First-principles data

BaCuTeF (P4/nmm) | r²SCAN+rVV10 with independent particles and HSE06's gap | electronic contribution to the relative permittivity at the independent-particle level 6.13 | polarization anisotropy of the absorption onset 0.78 eV | theoretical maximum solar cell efficiency for a film 500 nm thick 9.1 % | absorption coefficient at 589 nm 0.18 per μm
α-Cs3Sb2Cl9 (P-3m1) | r²SCAN+rVV10 with independent particles and HSE06's gap | electronic contribution to the relative permittivity at the independent-particle level 3.98 | Abbe number 8.6 | polarization anisotropy of the absorption onset 0.18 eV | theoretical maximum solar cell efficiency for a film 500 nm thick 4.0 % | absorption coefficient at 589 nm 0.00 per μm
monoclinic TcMg2LiN4 (Pc, No. 7) | r²SCAN with independent particles and HSE06's gap | electronic contribution to the relative permittivity at the independent-particle level 5.85 | Abbe number 10.1 | polarization anisotropy of the absorption onset 0.08 eV | theoretical maximum solar cell efficiency for a film 500 nm thick 2.4 % | absorption coefficient at 589 nm 0.00 per μm
tetragonal ReBa3N4F (I4/mcm, No. 140) | r²SCAN with independent particles and HSE06's gap | electronic contribution to the relative permittivity at the independent-particle level 5.33 | Abbe number 13.1 | polarization anisotropy of the absorption onset 0.11 eV | theoretical maximum solar cell efficiency for a film 500 nm thick 3.3 % | absorption coefficient at 589 nm 0.00 per μm
rhombohedral WS2 (R-3m, No. 166), gap: HSE06, wavelength: 589, thickness: 500 | r²SCAN+D4 with independent particles and HSE06's gap | electronic contribution to the relative permittivity at the independent-particle level 10.27 [experiment: WS2 (3R, R3m): electronic permittivity 6.8 (along c, from reflectance at 0.83 um, at liquid-nitrogen temperature)]
KYHgTe3 (Cmcm), gap: own, wavelength: 2000, thickness: 500 | r²SCAN+rVV10 with independent particles and r²SCAN+rVV10's gap | electronic contribution to the relative permittivity at the independent-particle level 8.20
LiAgBeF4 (I-4) | an independent-particle absorption spectrum (r²SCAN+rVV10, shifted to HSE06's gap) | electronic contribution to the relative permittivity at the independent-particle level 2.17 | Abbe number 77.0 | polarization anisotropy of the absorption onset 0.05 eV | calculated absorption onset relative to the band gap 0.69 eV
Mg2P2Se6 (R-3) | r²SCAN with independent particles and HSE06's gap | electronic contribution to the relative permittivity at the independent-particle level 5.97 | Abbe number 12.8 | polarization anisotropy of the absorption onset 0.21 eV | theoretical maximum solar cell efficiency for a film 500 nm thick 1.6 % | absorption coefficient at 589 nm 0.00 per μm